At the HSE06 level, In2GaP2As [I-4m2, no. 119] (biaxial ε_∥ = -1.5%, (001) plane) shows a calculated bandgap of 1.27 eV. At the MACE-MPA-0 (machine-learned potential) level, La2SbO2 [I4/mmm, no. 139] shows an E_form of -2.84 eV/atom. At the PET-OMat-S+D3(BJ) (machine-learned potential) level, Cu2MgTiS2Se2 [Fmm2, no. 42] shows a Voigt–Reuss–Hill shear modulus of 15.18 GPa, a VRH Young's modulus of 42.62 GPa, a ν_VRH of 0.404, a v_L (polycrystal) of 4.715 km s⁻¹, a v_t (polycrystal) of 1.892 km s⁻¹ and an elastic-constant Debye temperature T_D of 232.6 K. According to PBEsol, Ga3Al5As4P4 [R3m, no. 160] has an E_form of -0.45 eV/atom.